a collision-limit estimate on ωB97M(2)//PBE0-D3(BJ) predicts that the gas-phase reaction AlMe2(OSiMe3) → AlMe2 + OSiMe3 (remark: not checked against measurements) has a log10 of the upper-bound first-order rate constant (s⁻¹) in the high-pressure limit at 200 °C of -44.5, a log10 of the upper-bound first-order rate constant (s⁻¹) in the high-pressure limit at 300 °C of -33.4 and a log10 of the upper-bound first-order rate constant (s⁻¹) in the high-pressure limit at 400 °C of -25.6.
a collision-limit estimate on r²SCAN-D4//PBE0-D3(BJ) gives the gas-phase reaction BH2Et → BHEt + H (remark: not checked against measurements) a log10 of the upper-bound first-order rate constant (s⁻¹) in the high-pressure limit at 200 °C of -28.9, a log10 of the upper-bound first-order rate constant (s⁻¹) in the high-pressure limit at 300 °C of -20.9 and a log10 of the upper-bound first-order rate constant (s⁻¹) in the high-pressure limit at 400 °C of -15.3.
a collision-limit estimate on ωB97M-V//PBE0-D3(BJ) gives the gas-phase reaction ZrCl3(OEt) → ZrCl2(OEt) + Cl (remark: not checked against measurements) a log10 of the upper-bound first-order rate constant (s⁻¹) in the high-pressure limit at 200 °C of -35.9, a log10 of the upper-bound first-order rate constant (s⁻¹) in the high-pressure limit at 300 °C of -26.6 and a log10 of the upper-bound first-order rate constant (s⁻¹) in the high-pressure limit at 400 °C of -20.0.
a collision-limit estimate on PBE0-D3(BJ) gives the gas-phase reaction Ir(iPr-amd)(CO)2 → Ir(CO)2 + iPr-amd (iPr-amd: N,N'-diisopropylacetamidinato) (remark: not checked against measurements; spin-orbit coupling is treated only roughly) a log10 of the upper-bound first-order rate constant (s⁻¹) in the high-pressure limit at 200 °C of -27.6, a log10 of the upper-bound first-order rate constant (s⁻¹) in the high-pressure limit at 300 °C of -19.4 and a log10 of the upper-bound first-order rate constant (s⁻¹) in the high-pressure limit at 400 °C of -13.5.
a collision-limit estimate on ωB97M(2)//PBE0-D3(BJ) predicts that the gas-phase reaction In(dmap) → In + dmap (dmap: 1-dimethylamino-2-propoxo) (remark: not checked against measurements; spin-orbit coupling is treated only roughly) has a log10 of the upper-bound first-order rate constant (s⁻¹) in the high-pressure limit at 200 °C of -25.2, a log10 of the upper-bound first-order rate constant (s⁻¹) in the high-pressure limit at 300 °C of -17.8 and a log10 of the upper-bound first-order rate constant (s⁻¹) in the high-pressure limit at 400 °C of -12.7.
a collision-limit estimate on PBE0-D3(BJ) predicts that the gas-phase reaction Zr(NEtMe)(OMe)3 → Zr(OMe)3 + NEtMe (remark: not checked against measurements) has a log10 of the upper-bound first-order rate constant (s⁻¹) in the high-pressure limit at 200 °C of -17.0, a log10 of the upper-bound first-order rate constant (s⁻¹) in the high-pressure limit at 300 °C of -10.4 and a log10 of the upper-bound first-order rate constant (s⁻¹) in the high-pressure limit at 400 °C of -5.8.
a collision-limit estimate on PBE0-D3(BJ) gives the gas-phase reaction Zn(acac)2(NH3) → Zn(acac)2 + NH3 (acac: acetylacetonato) (remark: not checked against measurements; at the collision or kT/h limit) a log10 of the upper-bound first-order rate constant (s⁻¹) in the high-pressure limit at 400 °C of 13.1.
a collision-limit estimate on ωB97M(2)//PBE0-D3(BJ) gives the gas-phase reaction Ge(NMe2)3(OH) → Ge(NMe2)3 + OH (remark: not checked against measurements) a log10 of the upper-bound first-order rate constant (s⁻¹) in the high-pressure limit at 200 °C of -30.1, a log10 of the upper-bound first-order rate constant (s⁻¹) in the high-pressure limit at 300 °C of -21.7 and a log10 of the upper-bound first-order rate constant (s⁻¹) in the high-pressure limit at 400 °C of -15.9.
a collision-limit estimate on CCSD(T)//PBE0-D3(BJ) gives the gas-phase reaction MnI(CO)5 → MnI(CO)4 + CO (remark: not checked against measurements) a log10 of the upper-bound first-order rate constant (s⁻¹) in the high-pressure limit at 200 °C of 4.5, a log10 of the upper-bound first-order rate constant (s⁻¹) in the high-pressure limit at 300 °C of 6.9 and a log10 of the upper-bound first-order rate constant (s⁻¹) in the high-pressure limit at 400 °C of 8.6.
a collision-limit estimate on PBE0-D3(BJ) gives the gas-phase reaction SiH2F2 → SiHF2 + H (remark: not checked against measurements) a log10 of the upper-bound first-order rate constant (s⁻¹) in the high-pressure limit at 200 °C of -24.9, a log10 of the upper-bound first-order rate constant (s⁻¹) in the high-pressure limit at 300 °C of -17.5 and a log10 of the upper-bound first-order rate constant (s⁻¹) in the high-pressure limit at 400 °C of -12.4.
a collision-limit estimate on r²SCAN-D4//PBE0-D3(BJ) predicts that the gas-phase reaction Hf(vinyl)Cl3 → HfCl3 + vinyl (remark: not checked against measurements) has a log10 of the upper-bound first-order rate constant (s⁻¹) in the high-pressure limit at 200 °C of -18.6, a log10 of the upper-bound first-order rate constant (s⁻¹) in the high-pressure limit at 300 °C of -12.2 and a log10 of the upper-bound first-order rate constant (s⁻¹) in the high-pressure limit at 400 °C of -7.7.
a collision-limit estimate on CCSD(T)//PBE0-D3(BJ) gives the gas-phase reaction SnMe3(OtBu) → SnMe3 + OtBu (remark: not checked against measurements) a log10 of the upper-bound first-order rate constant (s⁻¹) in the high-pressure limit at 200 °C of -20.4, a log10 of the upper-bound first-order rate constant (s⁻¹) in the high-pressure limit at 300 °C of -13.4 and a log10 of the upper-bound first-order rate constant (s⁻¹) in the high-pressure limit at 400 °C of -8.6.